compound & symmetry & case & method & remark & result \\
\hline
Nb$_5$Ru & C2/m & Ta atom occupying a Nb lattice site (site 1 of 3), sublattice concentration 1/20 & optB88-vdW & doubtful: it includes the strain energy of another functional's geometry & substitution energy -0.10 eV \\
SrMg$_2$Ag$_2$Sn$_2$ & R$\bar{3}$m & - & r2SCAN+D3(BJ) & doubtful: it includes the strain energy of another functional's geometry & formation energy -0.39 eV/atom \\
Zr3RuZn2 & P-3m1 & Ni substituting for Zn, 1 in 12 & r2SCAN & - & lattice constant a 4.646 Å; lattice constant c 5.756 Å; mean distance from the doped site to its 14 nearest neighbours 3.039 Å; change in volume per atom -0.542 % \\
V$_2$Ru$_2$Ga (110) surface & Cmcm & film thickness 11.9 Å & HSE06 & doubtful: it includes the strain energy of another functional's geometry & surface energy 2.97 J/m2 \\